Computed values

amorphous InGaZnO4 of low density (4.75 g/cm³), In atom (neighbours O at 2.07, 2.08, 2.09, 2.26 and 2.49 Å; nearest metal Ga at 3.21 Å; 2.81 Å from the defect) at interstitial H (charge +1; as a hydroxyl; nearest metals In at 2.7 Å, In at 2.8 Å, Zn at 2.9 Å, In at 3.2 Å and In at 3.6 Å) by HSE06 ΔSCF on r²SCAN geometries (remark: not checked against measurements; a learned potential made the glass; includes a lasting rearrangement of the glass; without the cell's charged background, about 0.2 eV higher per unit of positive charge) => ΔBE(In 3d) relative to the In mean in the defect-free film 0.49 eV